Simulation summary

Crystal & Symmetry & Method & Result \\
\hline
FeLi2KO3 & Cmcm, #63 & r²SCAN & largest atomic magnetic moment 3.51 μB; magnetization 0.00 T; energy of the lowest non-ferromagnetic order relative to the ferromagnetic state -224 meV per magnetic atom \\
PdCuBa2O4 & Amm2, #38 & r²SCAN & largest atomic magnetic moment 0.49 μB; magnetization 0.00 T; energy of the lowest non-ferromagnetic order relative to the ferromagnetic state -82 meV per magnetic atom \\
Mn4K2S5 & C2/m, #12 & r²SCAN & largest atomic magnetic moment 4.24 μB; magnetization 0.86 T \\
Ga2OsSc & P4/mmm, #123 & r²SCAN & largest atomic magnetic moment 0.39 μB; magnetization 0.10 T; abs(P(EF)) 26 %; energy of the lowest non-ferromagnetic order relative to the ferromagnetic state 0.2 meV per magnetic atom \\